First-principles data

the O-on-Se substitutional defect in suspended monolayer 2H-WSe₂ subjected to 2% equibiaxial tension was studied in dielectric-dependent range-separated hybrid r2SCAN, where its lowest-energy charge state for a mid-gap Fermi level equals 0.00 e and its lone stable charge state equals 0.00 e.